Computed values

1. VRu2Ga [P42/mmc]: HLE17 density of states within about 0.4 eV of the Fermi level 0.617 states/eV per atom